Computed values

PBEsol predicts that orthorhombic CuZnCsSe2 (Cmme) has an incompressibility of 23 GPa.

rSCAN gives Ti3Te2 (I4/mmm) a DOS near EF (about ±0.4 eV) of 0.776 states/eV per atom.

PET-OMAD-S (machine-learned potential) gives trigonal SnGe3C2 (P3m1) (biaxial ε∥ = -0.8%, (0001) plane) a lowest q = 0 optical phonon frequency ν_opt (minus sign if imaginary) of 76.64 cm^-1.

r²SCAN predicts that trigonal VZrI6 (P-31m) (remark: not the ground state) has a largest single-site spin moment (m_max) of 2.646 μ_B.

r²SCAN gives monoclinic CSi2 (C2/m) a volume per atom of 13.3 Å^3/atom.

SevenNet-0 (machine-learned potential) gives rhombohedral Ta3Ti2 (R-3m) a lowest q = 0 optical phonon frequency ν_opt (minus sign if imaginary) of 73.04 cm^-1.

OFR2 predicts that orthorhombic TiTaHf2N2 (Amm2) has a computed energy gap of 0.00 eV.

HSE06 gives Rb3K3TeS2Se3 (R3) (+1.5% uniaxial strain along [1-100], other dimensions held) a computed energy gap of 1.80 eV.

r²SCAN predicts that tetragonal NbFr2SeI4Cl (I4mm) has a density ρ of 5.044 g/cc, a ⟨dNN⟩ of 2.962 Å, a lattice parameter a of 8.168 Å, a c-axis length of 11.46 Å, an average nearest-neighbor distance for chlorine atoms of 2.538 Å and an average nearest-neighbor distance for iodine atoms of 2.839 Å.

HSE06 gives cubic Zn3Au (Pm-3m) an incompressibility of 101 GPa.

PBEsol predicts that tetragonal AgMgCsTe2 (I-4m2) has a θD from the mean sound velocity of 159.4 K.

r²SCAN predicts that rhombohedral RhRbS2 (R3m) has a lattice parameter a of 3.692 Å, a c-axis length of 21.54 Å, a density ρ of 4.947 g/cc and a ⟨dNN⟩ of 2.615 Å.

r²SCAN gives CrAs2 (C2/m) a lattice parameter a of 8.841 Å, a lattice parameter b of 3.202 Å, a c-axis length of 7.399 Å, a density ρ of 7.398 g/cc, a ⟨dNN⟩ of 2.462 Å and a lattice parameter β (conventional cell) of 120.1 deg.

r²SCAN gives tetragonal MnY2Zn3 (P4/mmm) a volume per atom of 19.8 Å^3/atom.

r²SCAN predicts that orthorhombic LaScO3 (Pnma) has a highest Γ-point phonon frequency of the simulation cell of 669.3 cm^-1.

r²SCAN predicts that tetragonal GaPtCa2N (P4/mmm) has a formation enthalpy of -0.60 eV/atom.

PET-OMAD-S (machine-learned potential) gives Ca6S5Se (C2/m) (at 4 GPa) a volume per atom of 21.4 Å^3/atom.

SG4 predicts that Nb6TaZn (I4/mmm) has a DOS near EF (about ±0.2 eV) of 1.202 states/eV per atom.

r²SCAN gives trigonal GaBAs2 (P3m1) a computed energy gap of 0.38 eV.

PET-OMat-S (machine-learned potential) predicts that Cd8SeTe7 (P-4m2) (remark: without LO-TO splitting) has a top zone-centre optical mode of 156 cm^-1.

v2-sregTM gives rhombohedral InB5P6 (R3) a directional harmonic mean hole mass ⟨1/mh*⟩⁻¹ of 0.355 m_0.

r2SCAN+rVV10 gives rhombohedral Sn2BaI6 (R-3m) a density ρ of 4.769 g/cc, a ⟨dNN⟩ of 3.273 Å, a lattice parameter a of 4.666 Å, a c-axis length of 62.93 Å and an average nearest-neighbor distance at the 6-coordinate Sn site of 3.215 Å.

SOGGA gives CaVO2H (P4/mmm) (remark: not the ground state; doubtful) a formation enthalpy of -2.02 eV/atom.

PBEsol predicts that rhombohedral SnAg2GeBr6 (R3) ([0001] axis strained by -4.5%, remaining dimensions unchanged) has a strain energy per atom of 6.725 meV atom⁻¹ and a uniaxial stress (tension positive) of -1.805 GPa.

LDA (VWN) predicts that orthorhombic Tl2ICl (Amm2) has a directional harmonic mean hole mass ⟨1/mh*⟩⁻¹ of 0.360 m_0.

PBEsol predicts that orthorhombic AlCu2 (Cmmm) has a volume per atom of 12.3 Å^3/atom.

r²SCAN predicts that orthorhombic GaAlBaSe4 (Ama2) (remark: without LO-TO splitting) has a top zone-centre optical mode of 393 cm^-1.

HSE06 predicts that tetragonal PtLa2CaSr (P4/mmm) has a formation enthalpy of -0.49 eV/atom.

r2SCAN+SOC predicts that TiHg (Pmma) has a DOS near EF (about ±0.2 eV) of 0.488 states/eV per atom, a largest single-site spin moment (m_max) of 1.080 μ_B and a maximum absolute local orbital moment of 0.016 μ_B.

HSE06 gives tetragonal PdWTi2 (P4/mmm) a θD from the mean sound velocity of 322.4 K.

optPBE-vdW gives orthorhombic In2Rb (Imma) a formation enthalpy of -0.18 eV/atom.

In experiments on ZnH4O2Br2 (phase not stated), the formation enthalpy is -220.9 kcal/mol (298 K). r²SCAN gives monoclinic ZnH4O2Br2 (C2/m) a formation enthalpy of -1.07 eV/atom.